Simulation summary

According to r2SCAN + defect scattering theory, fluorine displaced off-center from the molybdenum lattice site in MoSi2 (I4/mmm, tetragonal) (remark: not checked against measurements; only the initial slope, as a whole at.% may add far less) has a residual resistivity in the dilute limit (averaged over directions) of 79.1 μΩ cm per at.%, a residual resistivity in the dilute limit (along a) of 108 μΩ cm per at.% and a residual resistivity in the dilute limit (along c) of 21.3 μΩ cm per at.%.
According to HSE06 hybrid DFT, O vacancy in the vicinity of the a-SiO2/a-Y2O3 interface (0.7 Å into the amorphous Y2O3 from interface 1, total charge +1, reaction: H in the O vacancy → the vacancy + H on a nearby anion) (remark: one path at one site in one model; not checked against measurements) has a forward barrier of 2.73 eV.
According to rev-vdW-DF2, CO adsorbed on the NiSi (010) facet terminated by nickel and silicon (b axis shortest, c axis longest) (remark: this method missed its lab check) has an adsorption energy (negative if bound) of -1.24 eV and a formation energy (against CH4(g), H2O(g) and H2(g)) of 1.52 eV.
At the harmonic transition-state theory on rev-vdW-DF2 level, the *Ta(NH)F + *H → *Ta(NH) + *HF step over N-terminated ε-phase TaN(10-11) (remark: this method missed its lab check on barriers; a reactant or product has no intact minimum) shows a log10 of the forward rate constant in s⁻¹ (200 °C, per site at unit coverages) of -26.2, a log10 of the forward rate constant in s⁻¹ (300 °C, per site at unit coverages) of -19.1 and a log10 of the forward rate constant in s⁻¹ (400 °C, per site at unit coverages) of -14.2.
According to PBEsol + dilute-defect thermodynamics, Nb_Al–Al_i complex in NbAl3 (I4/mmm, tetragonal) (lowest such form found, D022 structure) (remark: not checked against measurements) has an effective (Arrhenius) formation energy at 300 °C (stoichiometric crystal) of 6.19 eV, an effective (Arrhenius) formation energy at 300 °C (0.2 at.% excess Al) of 7.93 eV and an effective (Arrhenius) formation energy at 300 °C (0.2 at.% excess Nb) of 4.88 eV.
At the HSE06 hybrid DFT level, interstitial H at the interfaces of SiO2 on both polar surfaces of GaN (4.8 Å into the GaN from interface 2, the N face, (000-1), of GaN against SiO2, bonded to 1 N at charge +1, bonded to 3 Ga at charge -1) (remark: one site in one model; a metastable level; this method missed its lab check) shows a vertical level above valence band of GaN (charge 0 to -1) of 2.94 eV, a relaxation energy after the vertical transition (charge 0 to -1) of 1.09 eV, a vertical level above valence band of GaN (charge -1 to 0) of 0.99 eV, a relaxation energy after the vertical transition (charge -1 to 0) of 0.86 eV and a mass-weighted displacement ΔQ between the charge states (0/-1) of 2.2 amu^½ Å.
At the HSE06 on r2SCAN geometries level, an O atom (bonded to 4 In; 2.69 Å from the defect) at an O vacancy holding two H (charge +2; as one H on metal and a hydroxyl; the missing O was bonded to 4 In; nearest metals In at 2.1 Å, In at 2.2 Å, In at 2.7 Å, In at 3.1 Å and In at 3.5 Å) in In-Zn-O in the amorphous phase (In:Zn at. ratio 2:1) (remark: such values missed their lab check; a learned potential made the glass) shows a quadrupole coupling C_Q of ¹⁷O of -2.21 MHz.
According to RPBE on r2SCAN geometries, Si migration by the vacancy mechanism in TiC (Fm-3m) (on C's site, paired with a vacancy of C) (remark: not checked against measurements; activation energies built on it missed their lab check) has a migration barrier (in all three dimensions) of 1.91 eV and a top of the highest hop in which the guest moves (above the lowest guest-vacancy pair) of 1.36 eV.
At the PBE0-D3(BJ)//ωB97X-D3(BJ) level, gaseous HfCpF (name: (cyclopentadienyl)fluorohafnium) shows an electronic energy of the triplet relative to the singlet of 0.04 eV.
According to r2SCAN + Landauer transport, Co at the Σ5 (310)[001] symmetric tilt grain boundary in fcc Cu (substituting for Cu, 1.24 solute atoms per nm²) (remark: this method missed its lab check on pure metals' clean boundaries; the functionals differ widely on the added resistance; what a magnetic solute adds depends strongly on the functional; may not be converged) has a specific resistance of one spin channel alone (spin up) of 0.297 fΩ m² and a specific resistance of one spin channel alone (spin down) of 0.307 fΩ m².
At the RPBE//rev-vdW-DF2 level, the reaction BH2* → BH* + H* on Ir(111) shows an activation barrier from the adsorbed reactant of 0.00 eV.
According to r2SCAN on r2SCAN+rVV10 geometries, a C atom (in C13H17HfO; bonded to 3 H and O) of the adsorbed product of the step O-H* + Hf(MeCp)2Me(OMe) → O-Hf(MeCp)2(OMe)* + CH4 on hydroxyl-covered monoclinic HfO2(-111) with OH densities of 2.3 nm⁻² (terminal) and 2.3 nm⁻² (bridging) (coverage 0.76 per nm²) (remark: the product may have lower forms) has a Bader charge of C (ground state) of 0.45 e, a Bader charge of C (with the core hole, counting its charge) of -0.62 e and an adsorbate's gain of Bader electrons with the core hole (which overstates the charge transfer) of 0.15.